First-principles data

PBEsol ΔSCF on r2SCAN+rVV10 geometries predicts that an F atom (bonded to Xe, and to Ti of the surface) of intact adsorbed XeF2 on clean (101)-oriented anatase-type TiO2 surface (coverage = 0.86/nm2) (remark: its lab check passed, but had no case like this; at best metastable, as a reacted form is lower; less sure, as electrons probably drifted into a level that the hole pulls down) has an EB(F 1s) (adsorbate-free surface E_vac = 0, calibrated to one experimental line) of 691.04 eV. DFT-HSE06 gives interstitial Al in MgZnSe2 [P-4m2] (an ordered alloy) (remark: a lower state may be missing; this method missed its lab check) a highest stable charge state of 3 e and a minimum stable charge q_min of -1 e. HSE06 on r2SCAN+rVV10 geometries gives Be-doped polar orthorhombic Hf0.5Zr0.5O2 (Pca2₁) with Be on 3.12% of cation sites and charge-compensating vacancies on 1.56% of O sites ((111) film, 0% biaxial strain, Zr16Hf15BeO63 SQS cell, homogeneous polarization switching via the tetragonal phase) (remark: the tetragonal structure is distorted) a computed band gap (at the transition state) of 5.45 eV. LAK on r2SCAN geometries predicts that a Zn atom (bonded to 4 O; 2.59 Å from the defect) at interstitial H (charge +1; as a hydroxyl; nearest metals Zn at 2.4 Å, Ga at 2.4 Å, In at 2.4 Å, In at 2.5 Å and Zn at 2.6 Å) in amorphous In-Ga-Zn oxide (In:Ga:Zn = 5:1:3) (remark: such values missed their lab check; a learned potential made the glass) has a ⁶⁷Zn NMR quadrupolar coupling parameter C_Q of -18.9 MHz. TASK gives interstitial O near the interface of amorphous Al2O3 on bixbyite In2O3(001) (2.7 Å into the amorphous Al2O3 from interface 2, bonded to 1 Al + 1 In + 1 O at charge +2, bonded to 3 Al at charge -2) (remark: one site in one model; the defect moves or rebonds away from this site; not converged with the cell's size; its depth differs with its charge; the same calculation in HSE06 missed its lab check) an effective U for charge state -1 of 0.09 eV. HSE06 (partly with r2SCAN force constants) + T-matrix gives a substitutional Pt atom (PtC) in diamond (C) (+1 charge state with 1 unpaired e⁻) (remark: not checked against measurements; leaves out scattering by the defect's spin or reorientation; rough, as its electronic state depends on the k-points; the force constants are rough) a lowest resonance frequency of phonon scattering from scattering phase shifts, sharp and broad resonances alike of 3.7 THz. DFT-r2SCAN predicts that Ti substituting for W at the coincidence interface of tetragonal WSi2(110) with Ti-terminated TiN(111) (optimal segregation site, A = 0.71 nm² per solute, coincidence lattice of 4:9 surface meshes, azimuthal rotation 0.2°, TiN strained by 1.2% and 0.4%) (remark: an idealized interface, with no sites tried inside the TiN) has a solute-to-nearest-Ti distance for the Ti solute of 2.53 Å, a nearest Si neighbor distance of the Ti solute of 2.57 Å, a nearest W neighbor distance of the Ti solute of 3.24 Å, a Bader charge of the titanium solute of 1.04 e, a local magnetic moment of the Ti solute from Hirshfeld analysis of 0.22 μB and a V_Voronoi of the Ti solute of 14.6 Å³. DFT-HSE06 gives the Nb–Cl complex (NbZr–ClO) in monoclinic O2Zr [No. 14] (charge +1, spin 1/2, on the O site with 3 Zr at a mean 2.09 Å, about C1 symmetry, nucleus: O with 1 Nb at 2.10 Å and 3 Zr at 2.17 to 2.27 Å, 2.1 Å from the atom with the most spin) a smallest-magnitude principal value of the ¹⁷O hyperfine tensor of 1.10 MHz, an intermediate-magnitude principal value of the ¹⁷O hyperfine tensor of 1.83 MHz, a ¹⁷O A-tensor eigenvalue of largest magnitude of -9.67 MHz and a core-polarisation term of the isotropic ¹⁷O HFCC of 1.25 MHz. TASK gives a Si vacancy near the SiO2/4H-SiC(1-100) interface (in 4H-SiC, 5.5 Å from interface 1, site coordinated by 4 C) (remark: one site in one model; the same calculation in HSE06 missed its lab check) an effective U for charge state -2 of 0.51 eV and an effective U for charge state -3 of 0.45 eV. harmonic transition-state theory on RPBE//rev-vdW-DF2 predicts that the reaction SiHCl3* → SiHCl2* + Cl* on Si-terminated IrSi(011) (axes b < a < c) precovered with 7.6 Cl per nm² (periodic surface cell of 1.57 square nanometres) (remark: the layer rearranges into a higher form than its reference, and a lower one may exist; may be too fast, as any rise to the separated fragments isn't counted; the reactant is unbound in this method, so this means little) has a log₁₀ of the forward rate constant kf (s⁻¹) at 200 °C of -23.1, a log₁₀ of the forward rate constant kf (s⁻¹) at 300 °C of -17.1 and a log₁₀ of the forward rate constant kf (s⁻¹) at 400 °C of -12.8. RPBE//rev-vdW-DF2 predicts that Rh(CH2CHCH2)3* → Rh(CH2CHCH2)2(CH2CHCH)* + H* on Rh(100) (remark: a bond is so stretched that an adsorbate may be little more than its pieces; it probably has a faster way to split) has an energy barrier for the surface reaction from the adsorbed initial state of 0.27 eV. RPBE on r2SCAN geometries gives Re substituted at the W position in non-crystalline W50Si20N30 (averaged over sites) (remark: not checked against measurements; a learned potential made the glass; sites were chosen for an easy hop of the host's atom) a vacancy binding energy, Eb, with a neighbouring W vacancy (positive if attractive) of -0.03 eV, a migration barrier into a neighboring W vacancy of 1.13 eV and an activation energy of the vacancy hop relative to that of W itself (difference in barriers minus vacancy binding) of 0.02 eV. LC-ωPBE predicts that a Si dangling bond (backed by three Si, a centre of the Pb family) near the interface of (110) silicon with a SiO2 overlayer (0.9 Å into the Si from interface 1, total charge 0, reaction: Si• + H2S → Si-SH + H) (remark: one path at one site in one model; the bonds that change differ from those named; the released atom ends up bonded, not free; not checked against measurements) has an ETS relative to neutral DB + H2S(g) of 1.52 eV. LAK on r2SCAN geometries gives an O atom (bonded to 1 In and 2 Ga at 1.85 to 2.04 Å) in amorphous In-Ga-Zn-O (In:Ga:Zn = 1:4:1) (non-defective cell, melt-quench realization 3) (remark: such values missed their lab check; a learned potential made the glass) a C_Q (e²qQ/h) of ¹⁷O of 5.24 MHz. RPBE + harmonic transition-state theory on rescaled r2SCAN geometries and vibrations predicts that one fluorine atom introduced into the amorphous Ru70Ta30 structure (mean of per-cell values, not corrected for tunneling) (remark: not checked against measurements; the glass itself settled at a site, which makes this unsure; a most stable site has a host atom moved to another place, and a lower one may have been missed; an unconverged hop may be higher; for H in metallic glasses such barriers are mostly above the measured ones; a learned potential made the glass; may be off by several orders of magnitude) has a log₁₀(D/m² s⁻¹) at 25 °C of -38.1, a log₁₀(D/m² s⁻¹) at 100 °C of -31.8 and a log₁₀(D/m² s⁻¹) at 400 °C of -20.6. HSE06 on r2SCAN geometries predicts that an H on metal at interstitial H (charge -1) in amorphous Ga-Zn oxide (Ga:Zn = 2:1) (remark: such values missed their lab check, which had only other elements; a learned potential made the glass; some sites include a lasting rearrangement of the glass; most sites probably have a lower form) has an absolute ²H quadrupole coupling constant C_Q, averaged over 32 sites of 0.071 MHz, an unsigned quadrupolar coupling C_Q of the ²H nucleus, lowest value among 32 sites of 0.043 MHz, an unsigned quadrupolar coupling C_Q of the ²H nucleus, greatest value among 32 sites of 0.091 MHz, a ²H C_Q magnitude std. dev. (1σ, 32 sites) of 0.012 MHz, a ⟨abs(C_Q)⟩ of ²H over 10 sites bonded to 1 Ga of 0.075 MHz and a ⟨abs(C_Q)⟩ of ²H over 5 sites bonded to 2 Ga of 0.076 MHz. PBEsol ΔSCF on r2SCAN+rVV10 geometries gives an F atom (in C5HF6O2; bonded to C; 1.6 Å above the adsorbate-free surface's top heavy atom; one of 2 alike) of reacted hexafluoroacetylacetone (enol) (split into C5HF6O2 (on Y) and H (on O)) on Y2O3(111) (bixbyite, fluorinated, bridging F at 3.1 nm⁻²) (coverage = 0.52/nm2) (remark: not checked against measurements; other products may be lower) a core-level F 1s binding-energy shift (relative to F bonded to C in gaseous Hhfac, F-C 1.35 Å) of -0.88 eV. r2SCAN+rVV10 predicts that a Pca2_1 Hf0.5Zr0.5O2 (001) slab in vacuum (6 cation layers) (polar axis c, Hf and Zr in alternate planes, 1×2 cell, with 2 × (OH⁻ added on the positive face and H⁺ added on the negative face), doped with 1 La for Hf and 1 F for O per 53 Å² cell, dopants in the outermost cation layer at the polarization's positive face) (remark: not checked against measurements) has a shortest d(La–F) of 2.65 Å and an average change in host bond vectors far from the dopant sites of 0.01 Å. DFT-HSE06 gives substitutional Ir on the Zn site (IrZn) in zincite (OZn) (charge +2, spin 1/2, about Cs symmetry, nucleus: O with 4 Zn at 1.93 to 1.98 Å, 4.87 Å from the atom with the most spin, mean of 2 alike) (remark: sensitive to the k-mesh) a smallest-magnitude principal value of the ¹⁷O hyperfine tensor of -0.90 MHz, an intermediate-magnitude principal value of the ¹⁷O hyperfine tensor of -0.93 MHz, a ¹⁷O A-tensor eigenvalue of largest magnitude of -2.37 MHz and a core-polarisation term of the isotropic ¹⁷O HFCC of 0.32 MHz. DFT-r2SCAN predicts that one impact of a neutral 5 eV Cl atom on bare Ru(0001) (incident along the normal, aimed at a point 0.1 Å from the highest Ru atom, on a line that passes 0.10 Å from Ru at the top and 1.48 Å from Ru 2.0 Å below the top, slab at 0 K, at the moment of the greatest force on the projectile) (remark: not checked against measurements; one trajectory, not a mean) has an E_pot relative to the resting slab plus the isolated projectile of 3.16 eV. r2SCAN on HSE06 geometries gives substitutional Cr on the B site (CrB) in c-BN (charge -2, spin 5/2, about Td symmetry, nucleus: B with 4 N at 1.55 to 1.57 Å, 4.41 Å from the atom with the most spin, mean of 12 alike) (remark: in a test radical the isotropic part was over 25% off the all-electron value) a ¹¹B Fermi contact term A_iso of 0.34 MHz and a ¹¹B anisotropic hyperfine constant b (A∥ = a + 2b) of 0.23 MHz. LAK on r2SCAN geometries predicts that an O atom (bonded to 1 In, 2 Ga and 1 Zn; 3.29 Å from the defect) at an O vacancy holding one H (charge +1; as H on metal; the missing O was bonded to 2 In, 1 Ga and 1 Zn; nearest metals Zn at 2.0 Å, In at 2.2 Å, In at 2.3 Å, Ga at 2.5 Å and In at 3.3 Å) in amorphous In-Ga-Zn-O (In:Ga:Zn = 1:2:1) (remark: such values missed their lab check; a learned potential made the glass) has a C_Q (e²qQ/h) of ¹⁷O of -2.18 MHz. rev-vdW-DF2 predicts that inward diffusive transport of Cl at the mixed Si–Ti termination of Ti5Si3(0001) (2.1 Cl/nm², most stable surface site → most stable subsurface site within the top 2.15 Å) (remark: not checked against measurements) has a zero-point-exclusive overall barrier height of 3.89 eV, a ZPE correction to the activation energy of 0.01 eV and a preexponential factor A at 300 °C of 1.7e+12 s⁻¹. PBEsol on rescaled r2SCAN geometries predicts that a free-standing 0.69 nm thick (111) film of AuAl2 [Fm-3m] (6 atomic layers, both faces Al-terminated and cut 0.87 Å above the next Au layer, 300 K, current along [10-1]) (remark: not checked against measurements) has a ballistic-limit G/W (chemical potential shift Δμ = -0.2 eV) of 6.97 G₀/nm, a ballistic-limit G/W (chemical potential shift Δμ = -0.1 eV) of 6.30 G₀/nm, a ballistic-limit G/W (chemical potential shift Δμ = +0.1 eV) of 7.81 G₀/nm and a ballistic-limit G/W (chemical potential shift Δμ = +0.2 eV) of 6.78 G₀/nm. DFT-r2SCAN predicts that the vacancy–Al complex (VO–AlSc) in C-type O3Sc2 (global-minimum configuration found for each charge state) (remark: not checked against measurements) has a relaxation volume ΔV_rel of the 0 charge state of -7.5 Å³, a (dE_f/dε_∥)_min over orientations, (001) biaxial strain, tension positive, q = 0 of 79 meV/%, a maximum dE_f/dε over defect orientations for biaxial tensile strain in the (001) plane, charge state 0 of 112 meV/%, a minimum ∂E_form/∂ε over orientations, uniaxial tension along [110] with lateral relaxation, charge state 0 of 26 meV/% and a rate of change of the formation energy with uniaxial-stress tensile strain along [110], q = 0, highest value over orientations of 55 meV/%. r2SCAN molecular dynamics predicts that the recoil ejection of InCl from the surface of rearranged amorphous InGaZnO4 with OH, then modified by adding 0.9 HCl per nm² (whole InCl group kicked along the outward surface normal, 5 In–O bonds to the surface, group's In atom 1.94 Å below the topmost atom, 1.16 nm² cell, 0 K) (remark: not checked against measurements; may be off, as the trajectory didn't conserve energy well; a learned potential made the glass) has an outward translational energy of desorbed InCl(OH)2 (estimated, 10.08 eV recoil) of 0.59 eV. PBEsol on r2SCAN+rVV10 geometries predicts that a short-circuited Ag(110)/Hf0.5Zr0.5O2(001)/Ag(110) capacitor with a polar Pca2_1 film (8 cation layers, ordered cation arrangement, fcc silver pseudomorphic to the film, single ferroelectric domain, abrupt junctions, P relative to centrosymmetric cubic fluorite) (remark: not checked against measurements; the electrode is strained by up to 6.8%; an electrode reconstructed) has an out-of-plane electric field in the film (negative when opposite to the polarization) of -2.8 MV/cm. HSE06 on r2SCAN geometries gives an In atom (bonded to 5 O; 2.76 Å from the defect) at an O vacancy holding one H (charge +1; as H on metal; the missing O was bonded to 1 In and 2 Ga; nearest metals Ga at 1.9 Å, Ga at 2.2 Å, In at 2.8 Å, In at 3.4 Å and In at 3.5 Å) in amorphous In-Ga-Zn-O (In:Ga:Zn = 3:1:1) (remark: such values missed their lab check, which had only other elements; a learned potential made the glass) a nuclear quadrupole interaction constant C_Q(¹¹⁵In) of 303 MHz. r2SCAN molecular dynamics predicts that the recoil ejection of HfBr2 from the surface of amorphous HfO2 surface with 6.7 nm⁻² OH, modified by OH→Br replacement at 6.7 nm⁻² (HfBr2 kicked as a whole normal to and out of the surface, 2 Hf-O and 1 Hf-Br bonds to the surface, Hf lying 2.07 Å below the top atom, 1.19 nm² lateral cell, 0 K) (remark: not checked against measurements; it probably comes clear as an ion, and the cost of making it neutral is counted; may be off, as the trajectory didn't conserve energy well; a learned potential made the glass) has an outward translational energy of desorbed HfBr3O (estimated, 11.31 eV recoil) of 0.04 eV. DD-RSH-CAM predicts that interstitial Al in monoclinic As2Se3 [P21/c] (remark: a lower state may be missing; this method missed its lab check) has a trap level Et − Ev (+1/-1) of 1.33 eV and a trap depth Ec − Et (+1/-1) of 0.82 eV. HSE06 on r2SCAN geometries gives an O atom (bonded to 3 In and 1 Ga; 2.98 Å from the defect) at an O vacancy holding two H (charge 0; as two H on metals; the missing O was bonded to 3 In; nearest metals In at 1.9 Å, In at 2.1 Å, In at 2.3 Å, In at 3.1 Å and Ga at 3.4 Å) in amorphous In-Ga-Zn-O (In:Ga:Zn = 2:1:1) (remark: such values missed their lab check; a learned potential made the glass) a C_Q (e²qQ/h) of ¹⁷O of 1.23 MHz. DFT-HSE06 gives oxygen vacancy (V_O) in the vicinity of the HfO2/GaAs(110) interface (4.2 Å inside the amorphous HfO2 layer from interface 1, the top (110) GaAs face, 4 Hf neighbours bonded) (remark: one site in one model; one charge is only metastable; the glass itself may hold the carrier; includes a wider rearrangement of the stack; this method missed its lab check) an ε(0/-1) − E_VBM, GaAs of 1.42 eV, an E_CBM(GaAs) − ε(0/-1) of -0.17 eV, a thermodynamic charge-state transition energy (0/-1) measured from the valence band top of amorphous HfO2 of 4.85 eV, a thermodynamic transition level (0/-1), energy below the conduction band minimum of amorphous HfO2 of 0.71 eV, an ε(-1/-2) − E_VBM, GaAs of 1.82 eV and an E_CBM(GaAs) − ε(-1/-2) of -0.57 eV.